Relaxed structures from a DFT study of Mg on Zr's site next to N on O's site in ZrO2 (P21/c)

They can include metastable forms and reference structures, such as a clean host or a free molecule. Learned potentials proposed many of the starting structures, and made any amorphous part.

A periodic cell (MgNO95Zr47, charge +2, net moment 1 μB), relaxed in r2SCAN:
144
Lattice="-4.2817 -10.4501 -5.2588 4.2817 -10.4501 5.2588 -11.1779 5.2251 5.2588" pbc="T T T"
Zr -3.367 -10.211 -3.724
O -4.963 -9.115 -2.742
O -4.479 -11.783 -2.507
O -4.479 -6.593 -2.533
O -7.751 -9.529 -1.89
O -2.658 -14.838 -1.791
O -2.628 -9.57 -1.808
O -2.644 -4.329 -1.839
Zr -6.08 -5.509 -1.562
Zr -6.055 -10.664 -1.536
Zr -3.833 -13.28 -1.102
Zr -8.981 -8.072 -1.106
Zr -3.818 -8.054 -1.1
O -2.067 -17.527 -0.912
O -7.256 -12.151 -0.799
O -2.102 -12.209 -0.83
O -12.389 -6.992 -0.826
O -7.265 -6.957 -0.795
O -2.089 -6.949 -0.783
O -0.121 -19.564 -0.056
O -5.403 -14.422 -0.112
O -0.227 -14.383 -0.124
O -10.544 -9.192 -0.107
O -5.371 -9.185 -0.115
O -0.266 -9.184 -0.1
O -10.545 -3.957 -0.106
O -5.433 -3.993 -0.131
O -0.264 -3.944 -0.129
O -4.91 -11.724 0.115
O -10.072 -6.501 0.12
O -4.916 -6.5 0.101
O -3.043 -3.448 0.706
O -3.091 -13.935 0.825
O -8.187 -8.759 0.772
O -3.037 -8.703 0.836
O -13.311 -3.475 0.843
O -8.212 -3.516 0.804
Zr -1.301 -18.126 1.063
Zr -1.378 -12.868 1.084
Zr -6.487 -12.832 1.106
Zr -11.642 -7.632 1.101
Zr -6.487 -7.622 1.1
Zr -1.348 -7.58 1.106
Zr -11.617 -2.397 1.124
Zr -6.509 -2.402 1.115
Zr -1.286 -2.385 1.124
Zr 0.78 -10.266 1.407
Zr 0.916 -15.46 1.514
Zr -9.399 -10.226 1.528
Zr -4.243 -10.23 1.517
Zr -9.409 -5.02 1.539
Zr -4.254 -4.98 1.495
Zr 0.914 -5.005 1.524
Zr -4.256 0.197 1.517
Zr -4.266 -15.453 1.556
O -2.56 -16.622 1.778
O -7.682 -11.343 1.846
O -2.492 -11.282 1.793
O -12.823 -6.102 1.807
O -2.535 -6.069 1.795
O -7.681 -0.896 1.834
O -2.529 -0.917 1.8
O -7.712 -6.165 1.876
O -0.715 -14.373 2.49
O -5.84 -14.324 2.53
O -10.982 -9.119 2.52
O -5.804 -9.097 2.517
O -10.971 -3.895 2.536
O -5.83 -3.879 2.499
O -0.68 -3.842 2.503
O -5.839 1.327 2.526
O -0.416 -9.114 2.624
O -5.357 -17.028 2.748
O -5.329 -11.784 2.744
O -0.243 -11.83 2.727
O -10.501 -6.583 2.748
O -5.335 -6.551 2.725
O -10.492 -11.763 2.754
O -0.248 -6.526 2.751
O -10.495 -1.365 2.767
O -5.352 -1.339 2.75
O -3.498 -14.808 3.424
N 2.268 -11.088 3.362
O -3.469 -9.558 3.441
O -8.599 -9.502 3.41
O -8.644 -4.328 3.445
O -3.495 -4.297 3.391
O -8.71 -14.863 3.498
O -8.658 0.849 3.46
Zr -12.079 -10.661 3.719
Zr -6.899 -10.66 3.722
Zr -12.099 -5.461 3.697
Zr -6.922 -5.439 3.735
Zr -1.817 -5.401 3.722
Zr -12.088 -0.218 3.732
Zr -6.937 -15.899 3.752
Zr -1.789 -10.687 3.753
Zr -6.933 -0.234 3.756
Zr 0.321 -13.371 4.107
Zr -4.666 -8.037 4.133
Zr -9.846 2.383 4.142
Zr -4.697 -13.294 4.158
Zr -9.792 -13.22 4.171
O 2.052 -12.045 4.237
Zr -9.821 -8.062 4.163
Zr -9.835 -2.836 4.167
Zr -4.693 -2.81 4.157
Zr 0.365 -7.9 4.262
O -2.959 -12.196 4.438
O -2.944 -6.951 4.443
O -8.086 -12.151 4.465
O -8.123 -1.769 4.479
O -8.189 -6.822 4.626
O -6.264 -9.154 5.148
O -6.255 -3.956 5.131
O -1.142 -9.18 5.17
O -10.976 -6.493 5.348
O -5.766 -6.499 5.332
O -10.963 -11.691 5.36
O -5.758 -11.708 5.375
O -0.641 -11.742 5.364
O -0.63 -6.509 5.381
O -10.932 -1.277 5.391
O -5.789 -1.278 5.387
O -10.923 3.924 5.393
O 1.28 -8.846 5.905
O -9.044 -8.76 6.043
O -3.956 -8.707 6.083
O -3.917 -3.492 6.061
O -9.096 1.73 6.079
O -9.071 -3.612 6.177
Zr -7.273 -7.689 6.346
Zr -2.247 -7.638 6.4
Zr -7.342 -2.409 6.395
Zr -5.108 -10.255 6.798
Zr -5.104 -5.006 6.753
O -8.548 -11.337 7.096
O -3.374 -6.077 7.067
O -8.549 -0.883 7.067
O -8.816 -6.359 7.347
O -6.698 -9.153 7.775
O -6.622 -3.842 7.754
O -6.186 -6.624 7.91
Mg -7.01 -5.272 9.109

A periodic cell (MgNO95Zr47, charge +1), relaxed in r2SCAN:
144
Lattice="-4.2817 -10.4501 -5.2588 4.2817 -10.4501 5.2588 -11.1779 5.2251 5.2588" pbc="T T T"
Zr -3.363 -10.216 -3.728
O -4.962 -9.115 -2.743
O -4.484 -11.778 -2.516
O -4.476 -6.595 -2.529
O -7.755 -9.531 -1.883
O -2.664 -14.837 -1.792
O -2.629 -9.573 -1.805
O -2.635 -4.332 -1.841
Zr -6.067 -5.493 -1.558
Zr -6.057 -10.665 -1.538
Zr -3.838 -13.278 -1.114
Zr -8.978 -8.072 -1.104
Zr -3.812 -8.055 -1.099
O -2.063 -17.536 -0.919
O -7.26 -12.152 -0.799
O -2.105 -12.204 -0.832
O -12.382 -6.985 -0.821
O -7.258 -6.955 -0.801
O -2.082 -6.959 -0.786
O -0.119 -19.572 -0.057
O -5.404 -14.424 -0.122
O -0.234 -14.394 -0.126
O -10.544 -9.193 -0.107
O -5.375 -9.183 -0.117
O -0.262 -9.188 -0.084
O -10.543 -3.959 -0.104
O -5.429 -3.983 -0.128
O -0.259 -3.942 -0.138
O -4.916 -11.724 0.11
O -10.065 -6.501 0.125
O -4.913 -6.496 0.102
O -3.039 -3.448 0.709
O -3.096 -13.938 0.816
O -8.19 -8.753 0.779
O -3.043 -8.704 0.839
O -13.306 -3.484 0.84
O -8.215 -3.516 0.805
Zr -1.301 -18.128 1.063
Zr -1.379 -12.867 1.083
Zr -6.49 -12.834 1.103
Zr -11.642 -7.626 1.107
Zr -6.487 -7.617 1.099
Zr -1.327 -7.609 1.11
Zr -11.617 -2.396 1.128
Zr -6.509 -2.404 1.112
Zr -1.305 -2.359 1.084
Zr -4.259 -15.456 1.546
Zr 0.914 -15.46 1.513
Zr 0.848 -10.326 1.491
Zr -9.404 -10.229 1.53
Zr -4.252 -10.228 1.518
Zr -9.409 -5.018 1.544
Zr -4.247 -4.977 1.489
Zr 0.906 -4.995 1.52
Zr -4.264 0.197 1.514
O -2.549 -16.614 1.774
O -7.685 -11.345 1.842
O -2.523 -11.294 1.795
O -12.817 -6.099 1.814
O -2.53 -6.076 1.79
O -7.684 -0.895 1.835
O -2.54 -0.912 1.811
O -7.705 -6.152 1.864
O -0.707 -14.377 2.484
O -5.831 -14.326 2.523
O -10.984 -9.115 2.521
O -5.815 -9.095 2.516
O -10.971 -3.895 2.542
O -5.829 -3.88 2.502
O -0.684 -3.832 2.487
O -5.84 1.329 2.527
O -0.449 -9.113 2.636
O -5.348 -17.03 2.746
O -5.34 -11.785 2.746
O -0.29 -11.849 2.716
O -5.334 -6.553 2.728
O -0.239 -6.53 2.748
O -10.496 -11.764 2.758
O -10.5 -6.579 2.756
O -10.495 -1.365 2.772
O -5.355 -1.34 2.754
N 2.178 -10.915 3.316
O -3.495 -14.808 3.421
O -3.48 -9.556 3.443
O -8.61 -9.517 3.414
O -3.493 -4.299 3.387
O -8.666 -14.832 3.48
O -8.644 -4.335 3.453
O -8.658 0.854 3.461
Zr -6.927 -15.9 3.749
Zr -12.083 -10.666 3.72
Zr -6.907 -10.66 3.73
Zr -1.796 -10.685 3.749
Zr -12.088 -5.452 3.723
Zr -6.919 -5.442 3.737
Zr -1.814 -5.408 3.71
Zr -12.087 -0.223 3.733
Zr -6.938 -0.237 3.758
Zr 0.358 -13.337 4.099
Zr -4.677 -8.039 4.139
Zr -9.846 2.394 4.141
Zr -4.697 -13.295 4.156
Zr -9.797 -13.239 4.169
O 1.937 -11.958 4.247
Zr -9.825 -8.063 4.169
Zr 0.368 -7.926 4.248
Zr -9.842 -2.849 4.19
Zr -4.696 -2.814 4.159
O -2.976 -12.193 4.439
O -2.949 -6.948 4.443
O -8.092 -12.149 4.471
O -8.123 -1.77 4.479
O -8.167 -6.857 4.585
O -6.26 -9.162 5.147
O -6.257 -3.958 5.136
O -1.146 -9.179 5.174
O -5.767 -6.497 5.342
O -10.964 -11.697 5.362
O -5.762 -11.713 5.38
O -0.675 -11.731 5.374
O -10.971 -6.508 5.362
O -0.624 -6.516 5.372
O -10.933 -1.273 5.394
O -5.79 -1.279 5.388
O -10.923 3.926 5.386
O 1.272 -8.837 5.918
O -9.049 -8.761 6.047
O -3.952 -8.708 6.085
O -3.913 -3.498 6.053
O -9.096 1.739 6.082
O -9.078 -3.581 6.184
Zr -7.287 -7.661 6.371
Zr -2.243 -7.636 6.395
Zr -7.354 -2.413 6.399
Zr -5.114 -10.251 6.798
Zr -5.106 -5.005 6.768
O -8.548 -11.342 7.096
O -3.369 -6.081 7.069
O -8.546 -0.867 7.063
O -8.732 -6.306 7.257
O -6.697 -9.144 7.772
O -6.608 -3.841 7.762
O -6.155 -6.617 7.926
Mg -7.124 -5.297 9.094

A periodic cell (MgNO95Zr47, net moment 1 μB), relaxed in r2SCAN:
144
Lattice="-4.2817 -10.4501 -5.2588 4.2817 -10.4501 5.2588 -11.1779 5.2251 5.2588" pbc="T T T"
Zr -3.395 -10.225 -3.755
O -4.96 -9.122 -2.739
O -4.471 -11.803 -2.481
O -4.485 -6.587 -2.519
O -2.615 -14.793 -1.822
O -7.771 -9.575 -1.843
O -2.63 -9.565 -1.825
O -2.661 -4.39 -1.818
Zr -6.051 -10.664 -1.533
Zr -6.068 -5.468 -1.54
Zr -3.804 -13.292 -1.079
Zr -8.975 -8.073 -1.105
Zr -3.817 -8.062 -1.107
O -2.085 -17.386 -0.796
O -7.246 -12.17 -0.822
O -2.099 -12.171 -0.801
O -2.09 -6.967 -0.809
O -12.442 -6.93 -0.799
O -7.262 -6.945 -0.794
O -0.184 -19.574 -0.07
O -5.393 -14.41 -0.119
O -0.229 -14.381 -0.117
O -10.554 -9.18 -0.115
O -5.399 -9.182 -0.124
O -0.25 -9.156 -0.115
O -10.534 -3.96 -0.116
O -5.383 -3.957 -0.134
O -0.269 -3.949 -0.114
O -4.927 -11.719 0.124
O -10.084 -6.507 0.122
O -4.916 -6.483 0.114
O -3.004 -3.389 0.677
O -3.063 -13.951 0.812
O -8.199 -8.743 0.779
O -3.08 -8.7 0.822
O -13.322 -3.522 0.806
O -8.189 -3.528 0.793
Zr -1.317 -18.083 1.092
Zr -6.5 -12.843 1.104
Zr -1.359 -12.822 1.1
Zr -11.665 -7.615 1.109
Zr -6.485 -7.612 1.102
Zr -1.346 -7.611 1.097
Zr -11.632 -2.396 1.108
Zr -6.489 -2.393 1.105
Zr -1.248 -2.436 1.19
Zr -4.257 -15.467 1.529
Zr 0.919 -15.466 1.516
Zr -9.41 -10.215 1.532
Zr -4.273 -10.227 1.524
Zr -9.407 -5.011 1.529
Zr -4.218 -4.965 1.492
Zr 0.93 -5.023 1.522
Zr -4.241 0.209 1.513
Zr 0.856 -10.194 1.598
O -2.491 -0.886 1.744
O -2.533 -16.564 1.826
O -7.695 -11.339 1.834
O -2.571 -11.325 1.814
O -12.851 -6.116 1.829
O -2.507 -6.058 1.786
O -7.684 -0.894 1.833
O -7.721 -6.178 1.885
O -5.825 -14.33 2.512
O -0.682 -14.336 2.501
O -10.984 -9.098 2.515
O -5.836 -9.086 2.514
O -0.707 -9.113 2.511
O -10.97 -3.895 2.518
O -5.807 -3.881 2.493
O -0.649 -3.883 2.53
O -5.826 1.34 2.512
O -0.203 -6.575 2.75
O -5.333 -6.539 2.728
O -5.351 -1.339 2.744
O -5.349 -17.022 2.756
O -10.494 -11.769 2.756
O -5.362 -11.787 2.754
O -0.308 -11.8 2.754
O -10.511 -6.561 2.765
O -10.498 -1.357 2.756
O -8.625 -14.775 3.427
O -3.491 -14.788 3.433
O -3.52 -9.568 3.441
O -8.616 -9.489 3.417
O 1.675 -9.531 3.397
O -8.612 -4.301 3.393
O -3.454 -4.293 3.374
O -8.657 0.907 3.444
O 2.244 -12.169 3.592
Zr -6.931 -15.902 3.735
Zr -12.064 -10.663 3.742
Zr -6.931 -10.669 3.738
Zr -1.812 -10.663 3.748
Zr -1.764 -5.457 3.74
Zr -12.083 -5.435 3.739
Zr -6.92 -5.44 3.738
Zr -12.083 -0.232 3.737
Zr -6.944 -0.215 3.743
Zr 0.394 -13.309 4.072
Zr -4.688 -8.045 4.147
Zr -9.902 2.448 4.139
Zr -9.838 -13.286 4.159
Zr -4.693 -13.29 4.154
Zr 0.505 -8.085 4.152
Zr -9.838 -8.034 4.191
Zr -9.831 -2.852 4.16
Zr -4.681 -2.827 4.15
O -2.963 -6.95 4.432
O -8.121 -12.151 4.469
O -2.973 -12.179 4.465
O -8.13 -1.722 4.473
O -8.198 -6.793 4.65
O -6.26 -9.181 5.148
O -1.106 -9.192 5.145
O -6.25 -3.959 5.13
O -5.768 -6.501 5.349
O -10.928 -11.697 5.374
O -5.774 -11.722 5.383
O -0.615 -11.736 5.363
O -10.956 -6.478 5.404
O -0.643 -6.494 5.386
O -10.931 -1.27 5.381
O -5.786 -1.271 5.381
O -11.053 3.932 5.388
O -9.043 -8.778 6.045
O -9.022 -3.617 6.037
O -3.918 -3.508 6.041
O -3.929 -8.723 6.059
O 1.226 -8.719 6.067
O -9.112 1.738 6.063
Zr -7.287 -7.653 6.389
Zr -2.202 -7.622 6.366
Zr -7.341 -2.407 6.374
Zr -5.109 -10.236 6.798
Zr -5.134 -5.012 6.802
O -8.549 -11.352 7.093
O -3.395 -6.116 7.082
O -8.557 -0.912 7.09
N -8.887 -6.587 7.523
O -6.699 -9.134 7.787
O -6.664 -3.851 7.764
O -6.243 -6.552 7.938
Mg -7.685 -5.202 9.045
